DFT (PBE) predicts that Sc2YN3 in #164 has a frequency of the lowest Γ-point optical mode (negative values denote imaginary frequencies) of 143.8 1/cm. SevenNet-l3i5 (machine-learned potential) gives RbBiF4 in #166 a frequency of the lowest Γ-point optical mode (negative values denote imaginary frequencies) of -69.57 1/cm. SCAN gives CuAu-I ordered In0.5Ga0.5As (+1.5% biaxial strain in the (001) plane) (remark: doubtful: the result may have an error that comes from the set-up or the analysis) a frequency of the lowest Γ-point optical mode (negative values denote imaginary frequencies) of 112.9 1/cm. DFT (PBEsol) gives cuprous oxide in #166 (+2.4% uniaxial strain along [1-100], other dimensions held) a frequency of the lowest Γ-point optical mode (negative values denote imaginary frequencies) of 80.31 1/cm. DFT-LDA gives a sheet of CdI2 a frequency of the lowest Γ-point optical mode (negative values denote imaginary frequencies) of 56.09 1/cm. PET-MAD-S 1.6 (machine-learned potential) gives Ge4C in #74 a frequency of the lowest Γ-point optical mode (negative values denote imaginary frequencies) of -605.8 1/cm. PET-OMat-S (machine-learned potential) predicts that RuFe3N in #5 has a frequency of the lowest Γ-point optical mode (negative values denote imaginary frequencies) of -125.7 1/cm. DFT (PBE) gives TiSi2O6 in C222 (-1.6% uniaxial strain along [010]) a frequency of the lowest Γ-point optical mode (negative values denote imaginary frequencies) of -53.50 1/cm and an orientationally averaged electronic relative permittivity εr,∞ of 2.756. PET-OMAD-S (machine-learned potential) predicts that a 2D form of tantalum disulfide (+2.4% biaxial strain in its plane) has a frequency of the lowest Γ-point optical mode (negative values denote imaginary frequencies) of 218.7 1/cm. DFT (PBEsol) gives GaAl2PAs2 in #156 (at 4.5 GPa) a frequency of the lowest Γ-point optical mode (negative values denote imaginary frequencies) of 55.49 1/cm and an orientationally averaged electronic relative permittivity εr,∞ of 9.851. PET-OMat-S (machine-learned potential) predicts that SnSi3C2Ge2 in Cm has a frequency of the lowest Γ-point optical mode (negative values denote imaginary frequencies) of 86.33 1/cm. MACE-MPA-0 (machine-learned potential) gives Zr5CN4 in I4/m a frequency of the lowest Γ-point optical mode (negative values denote imaginary frequencies) of 144.2 1/cm. PET-OMat-S (machine-learned potential) predicts that ZrVSiGe in #25 has a frequency of the lowest Γ-point optical mode (negative values denote imaginary frequencies) of 70.95 1/cm. EAM (force field) gives TiAl2 in Cmmm (-1.2% biaxial strain in the (001) plane) a frequency of the lowest Γ-point optical mode (negative values denote imaginary frequencies) of 208.8 1/cm. rev-vdW-DF2 predicts that boron arsenide in #194 (+3% uniaxial strain along [11-20]) has a frequency of the lowest Γ-point optical mode (negative values denote imaginary frequencies) of 30.38 1/cm. PET-OMat-S (machine-learned potential) predicts that AgSc2S4 in #139 has a frequency of the lowest Γ-point optical mode (negative values denote imaginary frequencies) of -160.0 1/cm.